First-principles data

r²SCAN + a Boltzmann size-effect model gives CaAg₂Ge₂ (I4/mmm) ((111)-oriented single crystal, current in the (111) plane at 90° to [11̄0], completely diffuse boundary scattering at the surfaces) (remark: not checked against measurements; its bulk resistivity comes from a calculation that missed its lab check) an electrical resistivity as a 5 nm thin film at 295 K of 18.8 μΩ-cm, an electrical resistivity as a 10 nm thin film at 295 K of 14.0 μΩ-cm and an electrical resistivity as a 20 nm thin film at 295 K of 11.4 μΩ-cm. r²SCAN with spin–orbit coupling + a Boltzmann size-effect model predicts that NaCl-type tin arsenide (no grain boundaries, completely diffuse surface scattering, orientation average) (remark: not checked against measurements; its bulk resistivity comes from a calculation that missed its lab check; the phonons aren't converged) has an electrical resistivity as a 5 nm thin film at 295 K of 20.0 μΩ-cm, an electrical resistivity as a 10 nm thin film at 295 K of 14.7 μΩ-cm, an electrical resistivity as a 20 nm thin film at 295 K of 12.1 μΩ-cm and an electrical resistivity as a 50 nm thin film at 295 K of 10.6 μΩ-cm. r²SCAN + a Boltzmann size-effect model predicts that CuAu-type MgIn ((110)-oriented single crystal, current in the (110) plane at 90° to [001], completely diffuse boundary scattering at the surfaces) (remark: not checked against measurements; its bulk resistivity comes from a calculation that missed its lab check) has an electrical resistivity as a 5 nm thin film at 295 K of 16.2 μΩ-cm, an electrical resistivity as a 10 nm thin film at 295 K of 11.0 μΩ-cm and an electrical resistivity as a 20 nm thin film at 295 K of 8.01 μΩ-cm. r²SCAN + a Boltzmann size-effect model predicts that D022 TaNi₃ (I4/mmm) ((100)-oriented single crystal, current in the (100) plane at 90° to [010], completely diffuse boundary scattering at the surfaces) (remark: not checked against measurements; its bulk resistivity comes from a calculation that missed its lab check) has an electrical resistivity as a 5 nm thin film at 295 K of 26.0 μΩ-cm, an electrical resistivity as a 10 nm thin film at 295 K of 19.0 μΩ-cm and an electrical resistivity as a 20 nm thin film at 295 K of 15.1 μΩ-cm. r²SCAN + a Boltzmann size-effect model gives NaCl-type yttrium monosulfide ((001) surface orientation, [110] transport direction, no grain boundaries, purely diffuse surface scattering) (remark: not checked against measurements; its bulk resistivity comes from a calculation that missed its lab check) an electrical resistivity as a 5 nm thin film at 295 K of 30.6 μΩ-cm, an electrical resistivity as a 10 nm thin film at 295 K of 27.0 μΩ-cm and an electrical resistivity as a 20 nm thin film at 295 K of 25.2 μΩ-cm. r²SCAN + a Boltzmann size-effect model predicts that ScCu2 (I4/mmm) ((101) top surface, current in that plane and perpendicular to [010], single crystal with fully diffuse surfaces) (remark: not checked against measurements; its bulk resistivity comes from a calculation that missed its lab check) has an electrical resistivity as a 5 nm thin film at 295 K of 30.4 μΩ-cm, an electrical resistivity as a 10 nm thin film at 295 K of 22.4 μΩ-cm and an electrical resistivity as a 20 nm thin film at 295 K of 18.2 μΩ-cm. RPBE + a Boltzmann size-effect model predicts that palladosilicide (palladium silicide) (no grain boundaries, completely diffuse surface scattering, orientation average) (remark: not checked against measurements; its bulk resistivity comes from a calculation that missed its lab check; the phonons aren't converged) has an electrical resistivity as a 5 nm thin film at 295 K of 43.5 μΩ-cm, an electrical resistivity as a 10 nm thin film at 295 K of 34.1 μΩ-cm, an electrical resistivity as a 20 nm thin film at 295 K of 29.3 μΩ-cm and an electrical resistivity as a 50 nm thin film at 295 K of 26.5 μΩ-cm. RPBE + a Boltzmann size-effect model predicts that CaAg (Cmcm) (no grain boundaries, completely diffuse surface scattering, orientation average) (remark: not checked against measurements; its bulk resistivity comes from a calculation that missed its lab check) has an electrical resistivity as a 5 nm thin film at 295 K of 26.6 μΩ-cm, an electrical resistivity as a 10 nm thin film at 295 K of 19.1 μΩ-cm, an electrical resistivity as a 20 nm thin film at 295 K of 15.0 μΩ-cm and an electrical resistivity as a 50 nm thin film at 295 K of 12.4 μΩ-cm. r²SCAN + a Boltzmann size-effect model gives epsilon-dititanium nitride ((001)-oriented single crystal, current in the (001) plane at 90° to [100], completely diffuse boundary scattering at the surfaces) (remark: not checked against measurements; its bulk resistivity comes from a calculation that missed its lab check) an electrical resistivity as a 5 nm thin film at 295 K of 61.4 μΩ-cm, an electrical resistivity as a 10 nm thin film at 295 K of 49.3 μΩ-cm and an electrical resistivity as a 20 nm thin film at 295 K of 43.1 μΩ-cm. r²SCAN + a Boltzmann size-effect model predicts that NbRh₃ (P6₃/mmc) ((101̄1)-oriented single crystal, current in the (101̄1) plane at 90° to [1̄21̄0], completely diffuse boundary scattering at the surfaces) (remark: not checked against measurements; its bulk resistivity comes from a calculation that missed its lab check) has an electrical resistivity as a 5 nm thin film at 295 K of 23.3 μΩ-cm, an electrical resistivity as a 10 nm thin film at 295 K of 16.9 μΩ-cm and an electrical resistivity as a 20 nm thin film at 295 K of 13.6 μΩ-cm. r²SCAN + a Boltzmann size-effect model gives CrB-type yttrium monosilicide (no grain boundaries, completely diffuse surface scattering, orientation average) (remark: not checked against measurements; its bulk resistivity comes from a calculation that missed its lab check) an electrical resistivity as a 5 nm thin film at 295 K of 78.6 μΩ-cm, an electrical resistivity as a 10 nm thin film at 295 K of 60.0 μΩ-cm, an electrical resistivity as a 20 nm thin film at 295 K of 50.3 μΩ-cm and an electrical resistivity as a 50 nm thin film at 295 K of 44.7 μΩ-cm. r²SCAN + a Boltzmann size-effect model predicts that MgAg₂In (Fm3̄m) ((111)-oriented single crystal, current in the (111) plane at 90° to [101̄], completely diffuse boundary scattering at the surfaces) (remark: not checked against measurements; its bulk resistivity comes from a calculation that missed its lab check; the lattice has imaginary phonons at 295 K in one or more functionals) has an electrical resistivity as a 5 nm thin film at 295 K of 19.1 μΩ-cm, an electrical resistivity as a 10 nm thin film at 295 K of 12.8 μΩ-cm and an electrical resistivity as a 20 nm thin film at 295 K of 9.32 μΩ-cm. PBEsol + a Boltzmann size-effect model gives YPd (Cmcm) (no grain boundaries, completely diffuse surface scattering, orientation average) (remark: not checked against measurements; its bulk resistivity comes from a calculation that missed its lab check) an electrical resistivity as a 5 nm thin film at 295 K of 30.9 μΩ-cm, an electrical resistivity as a 10 nm thin film at 295 K of 23.6 μΩ-cm, an electrical resistivity as a 20 nm thin film at 295 K of 19.7 μΩ-cm and an electrical resistivity as a 50 nm thin film at 295 K of 17.5 μΩ-cm. RPBE + a Boltzmann size-effect model gives CaCu5-type SrCu5 (P6/mmm) (averaged over orientations, single crystal with fully diffuse surfaces) (remark: not checked against measurements; its bulk resistivity comes from a calculation that missed its lab check) an electrical resistivity as a 5 nm thin film at 295 K of 23.5 μΩ-cm, an electrical resistivity as a 10 nm thin film at 295 K of 17.3 μΩ-cm, an electrical resistivity as a 20 nm thin film at 295 K of 13.9 μΩ-cm and an electrical resistivity as a 50 nm thin film at 295 K of 11.8 μΩ-cm. r²SCAN + a Boltzmann size-effect model gives gallium (Cmcm) ((100) surface orientation, [001] transport direction, no grain boundaries, purely diffuse surface scattering) (remark: the lattice has imaginary phonons at 295 K in one or more functionals) an electrical resistivity as a 5 nm thin film at 295 K of 11.6 μΩ-cm, an electrical resistivity as a 10 nm thin film at 295 K of 9.60 μΩ-cm and an electrical resistivity as a 20 nm thin film at 295 K of 8.59 μΩ-cm. PBEsol + a Boltzmann size-effect model predicts that dinickel boride (I4/mcm) (no grain boundaries, completely diffuse surface scattering, orientation average) (remark: not checked against measurements; its bulk resistivity comes from a calculation that missed its lab check) has an electrical resistivity as a 5 nm thin film at 295 K of 16.8 μΩ-cm, an electrical resistivity as a 10 nm thin film at 295 K of 12.6 μΩ-cm, an electrical resistivity as a 20 nm thin film at 295 K of 10.4 μΩ-cm and an electrical resistivity as a 50 nm thin film at 295 K of 9.04 μΩ-cm. r²SCAN with spin–orbit coupling + a Boltzmann size-effect model gives ReBe2 (P63/mmc) (averaged over orientations, single crystal with fully diffuse surfaces) (remark: not checked against measurements; its bulk resistivity comes from a calculation that missed its lab check) an electrical resistivity as a 5 nm thin film at 295 K of 27.3 μΩ-cm, an electrical resistivity as a 10 nm thin film at 295 K of 22.1 μΩ-cm, an electrical resistivity as a 20 nm thin film at 295 K of 19.5 μΩ-cm and an electrical resistivity as a 50 nm thin film at 295 K of 18.0 μΩ-cm. r²SCAN + a Boltzmann size-effect model gives L10 TiGa (no grain boundaries, completely diffuse surface scattering, orientation average) (remark: not checked against measurements; its bulk resistivity comes from a calculation that missed its lab check) an electrical resistivity as a 5 nm thin film at 295 K of 27.2 μΩ-cm, an electrical resistivity as a 10 nm thin film at 295 K of 21.6 μΩ-cm, an electrical resistivity as a 20 nm thin film at 295 K of 18.8 μΩ-cm and an electrical resistivity as a 50 nm thin film at 295 K of 17.1 μΩ-cm. r²SCAN + a Boltzmann size-effect model predicts that CrB-type HfAl ((111)-oriented single crystal, current in the (111) plane at 90° to [101̄], completely diffuse boundary scattering at the surfaces) (remark: not checked against measurements; its bulk resistivity comes from a calculation that missed its lab check) has an electrical resistivity as a 5 nm thin film at 295 K of 66.8 μΩ-cm, an electrical resistivity as a 10 nm thin film at 295 K of 54.4 μΩ-cm and an electrical resistivity as a 20 nm thin film at 295 K of 48.1 μΩ-cm. r²SCAN + a Boltzmann size-effect model predicts that beta-tungsten monoboride ((100) surface orientation, [001] transport direction, no grain boundaries, purely diffuse surface scattering) (remark: not checked against measurements; its bulk resistivity comes from a calculation that missed its lab check) has an electrical resistivity as a 5 nm thin film at 295 K of 16.9 μΩ-cm, an electrical resistivity as a 10 nm thin film at 295 K of 13.8 μΩ-cm and an electrical resistivity as a 20 nm thin film at 295 K of 12.2 μΩ-cm. r²SCAN + a Boltzmann size-effect model predicts that tungsten aluminum boride MAB phase ((010)-oriented single crystal, current in the (010) plane at 90° to [001], completely diffuse boundary scattering at the surfaces) (remark: not checked against measurements; its bulk resistivity comes from a calculation that missed its lab check) has an electrical resistivity as a 5 nm thin film at 295 K of 18.3 μΩ-cm, an electrical resistivity as a 10 nm thin film at 295 K of 15.0 μΩ-cm and an electrical resistivity as a 20 nm thin film at 295 K of 13.2 μΩ-cm. r²SCAN + a Boltzmann size-effect model gives SrNi₃Ge₂ (P6₃/mmc) ((101̄0) surface orientation, [1̄21̄0] transport direction, no grain boundaries, purely diffuse surface scattering) (remark: not checked against measurements; its bulk resistivity comes from a calculation that missed its lab check) an electrical resistivity as a 5 nm thin film at 295 K of 19.9 μΩ-cm, an electrical resistivity as a 10 nm thin film at 295 K of 14.1 μΩ-cm and an electrical resistivity as a 20 nm thin film at 295 K of 11.1 μΩ-cm. r²SCAN + a Boltzmann size-effect model predicts that LaPd (Cmcm) ((010)-oriented single crystal, current in the (010) plane at 90° to [100], completely diffuse boundary scattering at the surfaces) (remark: not checked against measurements; its bulk resistivity comes from a calculation that missed its lab check) has an electrical resistivity as a 5 nm thin film at 295 K of 25.9 μΩ-cm, an electrical resistivity as a 10 nm thin film at 295 K of 21.6 μΩ-cm and an electrical resistivity as a 20 nm thin film at 295 K of 19.3 μΩ-cm. r²SCAN + a Boltzmann size-effect model gives D019 Al₃Y ((101̄1)-oriented single crystal, current in the (101̄1) plane at 90° to [1̄21̄0], completely diffuse boundary scattering at the surfaces) (remark: not checked against measurements; its bulk resistivity comes from a calculation that missed its lab check) an electrical resistivity as a 5 nm thin film at 295 K of 39.8 μΩ-cm, an electrical resistivity as a 10 nm thin film at 295 K of 29.1 μΩ-cm and an electrical resistivity as a 20 nm thin film at 295 K of 23.1 μΩ-cm.